{"formula": "CH₃C(O)CHCCHC* → CH₂C(O)CHCCHC* + H* on Ru(0001)", "xc": "harmonic transition-state theory on rev-vdW-DF2", "remark": "this method missed its lab check on barriers", "log10(k1/s⁻¹), forward step, T = 200 °C": 9.3, "log10(k1/s⁻¹), forward step, T = 300 °C": 9.8, "log10(k1/s⁻¹), forward step, T = 400 °C": 10.2, "common logarithm of the rate constant of the back reaction in s⁻¹ per site, at 300 °C and unit coverages": 6.5}